Computed values

formula, case, theory, remark, dissociation energy at 0 K [eV]
gas-phase dissociation Se(NHMe)(NEtMe)⁺ → Se(NEtMe) + NHMe⁺ (rearranged), -, ωB97M-V//ωB97X-D3(BJ), not checked against measurements; the ion is at best metastable, 0.71
gas-phase dissociation TiEt4⁺ (rearranged) → TiEt3 + C2H5⁺, -, ωB97M-V//ωB97X-D3(BJ), not checked against measurements, 3.01
gas-phase dissociation CrO2Et2⁻ → CrO2Et + C2H5⁻, -, ωB97M-V//ωB97X-D3(BJ), "not checked against measurements; the double hybrid and the other functionals disagree; unsure, as CCSD(T) disagrees", 4.71
gas-phase dissociation NMe2Pr⁺ → nPr + NMe2⁺ (rearranged), "parent molecule: N,N-dimethylpropylamine", ωB97M-V//ωB97X-D3(BJ), not checked against measurements, 1.49